First-principles data

Compound, System, Method, Remark, ε(+2/+1) − E_VBM(β-Ga2O3) [eV]
O vacancy near the amorphous Al2O3/β-Ga2O3(-201) interface, 1.4 Å into the amorphous Al2O3 from interface 1, HISS, one site in one model; a metastable level in HSE06; a lower structure may be missing; the same calculation in HSE06 missed its lab check, 4.93